Computed values

PBE+D3(BJ) gives hexagonal WTaS₂Te₂ (P6̄m2) an average DOS within approximately ±0.2 eV of the Fermi level of 0.612 states/eV per atom.
rev-vdW-DF2 predicts that monoclinic hafnium tantalum silicide (HfTa₃Si₄) (Pm) has a mean atomic volume of 15.7 A^3/atom.